At the DFT-r2SCAN level, Ac2MgThO6 (space group P21/c) (remark: without LO-TO splitting) shows a highest-frequency Γ mode without LO–TO splitting of 610 cm-1.
At the DFT-r2SCAN level, SrCa$_2$PN (space group Cc, No. 9) (remark: without LO-TO splitting) shows a highest-frequency Γ mode without LO–TO splitting of 450 cm-1.